Calculated properties

interstitial H defect in the near-interface region of a SiO2/4H-SiC(1-100) stack, within amorphous SiO2, 1.7 Å off interface 1, attached to 1 O in charge state q = +1, to 1 O in charge state q = -1 / HSE06 (remark: one site in one model; its rebonding leaves an atom further out short of a bond; involves a charge that breaks a bond of the interface's own; the H stays a proton, with its electrons on the stack's own atoms; this method missed its lab check) / transition level above valence band of 4H-SiC (+1/0) 1.08 eV / transition level below conduction band of 4H-SiC (+1/0) 2.06 eV / transition level above valence band of amorphous SiO2 (+1/0) 3.27 eV / transition level below conduction band of amorphous SiO2 (+1/0) 4.20 eV / transition level above valence band of 4H-SiC (0/-1) 1.96 eV / transition level below conduction band of 4H-SiC (0/-1) 1.18 eV